Calculated properties

Formula & Space group & Method & Shear modulus [GPa] & Young's modulus [GPa] & measured \\
\hline
CsRbCdSnTe$_{4}$ & I222, orthorhombic & r2SCAN+rVV10 & 11 & 28 & - \\
NaTaO2 & P21/m & r2SCAN & 94 & 231 & - \\
Cu$_{6}$HfTaTe$_{7}$I & R3m, rhombohedral & r2SCAN & 21 & 50 & - \\
copper cobalt telluride CuCoTe$_{2}$ & P-3m1, trigonal & r2SCAN & 33.2 & 87.5 & - \\
2H-barium cobaltate & - & r2SCAN & 34 & 93 & - \\
CoF$_{2}$ (cobalt difluoride) & Pa-3, cubic & r2SCAN & 50 & 133 & CoF2 (rutile, P42/mnm): shear modulus 37.71 GPa (298 K, Hill average from single-crystal elastic constants, ultrasonic pulse) \\
CoAl(BO$_{3}$)$_{2}$ & R-3, rhombohedral & r2SCAN & 155 & 381 & - \\
Mg$_{3}$TaN$_{3}$F & Pm-3m, cubic & r2SCAN & 143 & 347 & - \\
titanium niobium sulfide TiNbS$_{4}$ & P2/m, monoclinic & r2SCAN+rVV10 & 33 & 80 & - \\
ordered W$_{0.5}$Mo$_{0.5}$N$_{2}$ & P-6m2, hexagonal & r2SCAN & 229 & 567 & - \\
TlPbLaSi3O9 & P-1 & r2SCAN & 28 & 71 & - \\
Ca4CoHf5Ti5SbO28 & P1 & r2SCAN+rVV10 & 98 & 249 & - \\
lanthanum nickel tantalum oxide La$_{3}$Ni$_{2}$TaO$_{9}$ & P2$_{1}$/c, monoclinic & r2SCAN+U & 72 & 187 & - \\
AgMgBeAlTe$_{4}$ & I-4, tetragonal & r2SCAN+rVV10 & 20 & 52 & - \\
MnCrN2 & P4/mmm & r2SCAN & 159.6 & 394 & - \\
Pb$_{2}$PoTe & P4/mmm, tetragonal & r2SCAN+rVV10 & 26 & 66 & - \\
ordered Mg$_{0.5}$Hg$_{0.125}$Zn$_{0.375}$Te & P-4, tetragonal & r2SCAN+rVV10 & 16 & 43 & - \\
ordered MgSn$_{0.5}$Ge$_{0.5}$N$_{2}$ & I-4, tetragonal & r2SCAN & 76 & 194 & - \\
AgCrVO3F3 & P212121 & r2SCAN+U & 23 & 61 & - \\
barium osmium iridium phosphide BaOsIrP$_{2}$ & I-4m2, tetragonal & r2SCAN & 56 & 144 & - \\
potassium calcium nitride KCa$_{3}$N$_{12}$ & P6/mmm, hexagonal & r2SCAN & 34 & 86 & - \\
HoYO2(O2) & Cm & r2SCAN & 52 & 140 & - \\
Y$_{5}$GeTe$_{4}$ & I4/m, tetragonal & r2SCAN+rVV10 & 37 & 93 & - \\
KGeAs & P63mc & r2SCAN+rVV10 & 25 & 61 & - \\
tetragonal tungsten bronze Ba$_{3}$Ta$_{5}$O$_{15}$ & - & r2SCAN & 108 & 273 & - \\
intermetallic NbRuSn & F-43m, cubic & r2SCAN & 29 & 82 & - \\
intermetallic TiCo$_{4}$Be$_{3}$ & P4/mmm, tetragonal & PBEsol & 119 & 300 & - \\
NaSiC$_{2}$ & F-43m, cubic & r2SCAN & 30 & 79 & - \\
AgScSi$_{2}$O$_{6}$ & C2/c, monoclinic & r2SCAN & 57 & 148 & - \\
FeN & P63mc & r2SCAN & 58 & 156 & - \\
FeSeS & Pmn2$_{1}$, orthorhombic & r2SCAN+rVV10 & 119 & 279 & - \\
Al2Mo3O12 & Ia-3d & r2SCAN & 39 & 99 & - \\